formula  space group  functional  VBM spin splitting (r2SCAN) [meV]  r²SCAN linear spin-splitting constant α_VBM [eV Å]  relative weight of the Rashba component in the r2SCAN valence-band-edge spin texture [%]  r2SCAN spin splitting at the conduction band minimum [meV]  r2SCAN k-linear spin-splitting coefficient at the CBM [eV Å]
CrKr2F10  R-3m, No. 166  r2SCAN with spin-orbit coupling  0.000  0.00  0.00  0.000  0.00